DFT results

amorphous InGaZnO4 of low density (5.53 g/cm³), O atom (of a hydroxyl; neighbours Ga at 1.95 Å (which has 4 O), Zn at 2.07 Å (5 O), Zn at 2.36 Å (5 O); H at 0.968 Å; 0.97 Å from the defect) at interstitial H (charge +1; as a hydroxyl; nearest metals Ga at 2.3 Å, Zn at 2.6 Å, Zn at 2.9 Å, Zn at 3.6 Å and Zn at 3.6 Å), 1 eV broadening, energy scale calibrated to ZnO's measured peak by r2SCAN with half a core hole (remark: such values missed their lab check; a learned potential made the glass; includes a lasting rearrangement of the glass) -> onset of the O K-edge absorption (where the cross-section reaches 0.25 Mb) 534.42 eV, centroid of the O K-edge absorption (over 528 to 548 eV) 540.08 eV, peak energy of the O K-edge absorption (1st of 2 peaks) 536.5 eV, peak energy of the O K-edge absorption (2nd of 2 peaks) 544.8 eV
In-Ga-Zn oxide (amorphous, 1:1:2 metal atomic ratio), O atom (neighbours Ga at 1.91 Å (which has 4 O), Zn at 1.98 Å (4 O), Zn at 2.11 Å (4 O), In at 2.45 Å (6 O), Zn at 2.45 Å (4 O)), quenched configuration 3, free of defects, after an energy-lowering rearrangement, broadening width 1 eV, measured ZnO peak used as the energy calibration standard by r2SCAN with a full core hole (remark: such values missed their lab check; a learned potential made the glass) -> onset of the O K-edge absorption (where the cross-section reaches 0.25 Mb) 532.29 eV, centroid of the O K-edge absorption (over 528 to 548 eV) 538.18 eV, peak energy of the O K-edge absorption (1st of 2 peaks) 533.5 eV, peak energy of the O K-edge absorption (2nd of 2 peaks) 536.0 eV